With r²SCAN on HSE06 geometries, we obtain for substitutional O on the As site adjacent to substitutional Be on the Ga site (O$_{As}$–Be$_{Ga}$) in zincblende GaAs (F$\bar{4}$3m) (charge -1, spin 1/2, about Cs symmetry, nucleus: Ga with 4 As at 2.44 to 2.46 Å, 4.06 Å from the atom with the most spin) (remark: this charge is never the stable one; the isotropic part lacks core polarization; in a test radical the isotropic part was over 25% off the all-electron value) an isotropic ⁶⁹Ga hyperfine coupling a of 123 MHz and an axial ⁶⁹Ga hyperfine coupling b (A∥ = a + 2b) of 6.80 MHz.
Calculations on As on N's site next to interstitial F in wurtzite GaN (P63mc) (charge 0, spin 1/2, about Cs symmetry, nucleus: Ga with 4 N at 1.97 to 2.01 Å and 1 F at 2.04 Å, 3.79 Å from the atom with the most spin, mean of 2 alike) with PBEsol on HSE06 geometries (remark: this charge is never the stable one; the isotropic part lacks core polarization) yield an isotropic ⁶⁹Ga hyperfine coupling a of -10.0 MHz and an axial ⁶⁹Ga hyperfine coupling b (A∥ = a + 2b) of 0.48 MHz.
With HSE06 hybrid DFT, we obtain for substitutional La on the Al site adjacent to substitutional Ga on the Al site (La$_{Al}$–Ga$_{Al}$) in sapphire (Al$_2$O$_3$) (charge +2, spin 1, about C1 symmetry, nucleus: Ga with 5 O at 1.82 to 2.13 Å, part of the defect, 2.37 Å from the atom with the most spin) (remark: the isotropic part lacks core polarization) an isotropic ⁶⁹Ga hyperfine coupling a of -26.0 MHz and an axial ⁶⁹Ga hyperfine coupling b (A∥ = a + 2b) of -0.94 MHz.
With r²SCAN on HSE06 geometries, we obtain for Mg on Ga's site next to Zn on Ga's site in zinc-blende GaP (F-43m) (charge -1, spin 1/2, about Cs symmetry, nucleus: Ga with 4 P at 2.32 to 2.37 Å, 2.32 Å from the atom with the most spin, mean of 2 alike) (remark: probably depends on the cell's size; the isotropic part lacks core polarization; in a test radical the isotropic part was over 25% off the all-electron value) an isotropic ⁶⁹Ga hyperfine coupling a of -34.7 MHz and an axial ⁶⁹Ga hyperfine coupling b (A∥ = a + 2b) of -1.21 MHz.
Calculations on an In vacancy defect adjacent to substitutional N on the O site (Vac$_{In}$–N$_{O}$) in indium gallium zinc oxide InGaZnO$_4$ (P2/m) (Ga and Zn ordered in rows, charge -1, spin 1/2, on the In site with 6 O at a mean 2.19 Å and the O site with 1 Ga and 3 In at a mean 2.15 Å, about C1 symmetry, nucleus: Ga with 4 O at 1.83 to 2.09 Å and 1 N at 2.00 Å, 2.0 Å from the atom with the most spin) with PBEsol on HSE06 geometries (remark: this charge is never the stable one; the isotropic part lacks core polarization) yield an isotropic ⁶⁹Ga hyperfine coupling a of -63.2 MHz and an axial ⁶⁹Ga hyperfine coupling b (A∥ = a + 2b) of 2.69 MHz.
With HSE06 hybrid DFT, we obtain for substitutional Li on the Ga site (Li$_{Ga}$) in beta-Ga$_2$O$_3$ (C2/m) (charge -1, spin 1/2, on the Ga site with 4 O at a mean 1.84 Å, about Cs symmetry, nucleus: Ga with 6 O at 1.93 to 2.12 Å, 4.7 Å from the atom with the most spin, mean of 2 alike) (remark: the isotropic part lacks core polarization) an isotropic ⁶⁹Ga hyperfine coupling a of -3.01 MHz and an axial ⁶⁹Ga hyperfine coupling b (A∥ = a + 2b) of 0.33 MHz.
Calculations on Ga on Si's site next to interstitial K in α-quartz SiO2 (P3221) (charge +1, spin 1/2, about C1 symmetry, nucleus: Ga with 4 O at 1.75 to 1.93 Å, part of the defect, 1.93 Å from the atom with the most spin) with r²SCAN on HSE06 geometries (remark: HSE06, which gave the structure, may spread the hole too far; the isotropic part lacks core polarization; in a test radical the isotropic part was over 25% off the all-electron value) yield an isotropic ⁶⁹Ga hyperfine coupling a of -73.3 MHz and an axial ⁶⁹Ga hyperfine coupling b (A∥ = a + 2b) of -1.38 MHz.
With r²SCAN on HSE06 geometries, we obtain for an O vacancy defect adjacent to substitutional Ga on the Sn site (Vac$_{O}$–Ga$_{Sn}$) in tetragonal rutile SnO$_2$ (charge +2, spin 1/2, about Cs symmetry, nucleus: Ga with 5 O at 1.84 to 2.19 Å, part of the defect, 2.19 Å from the atom with the most spin) (remark: the isotropic part lacks core polarization; in a test radical the isotropic part was over 25% off the all-electron value) an isotropic ⁶⁹Ga hyperfine coupling a of -33.6 MHz and an axial ⁶⁹Ga hyperfine coupling b (A∥ = a + 2b) of -1.24 MHz.